First-principles data

reaction Mo((CH3)3CN)2(N(CH3)2)2(g) + 6 (CH3)3CNH2(g) → Mo(s) + 12 CH3CH2CH3(g) + 5 N2(g) by ωB97M-V with measured sublimation enthalpies (remark: this method missed its lab check) -> reaction enthalpy at 298 K -4.87 eV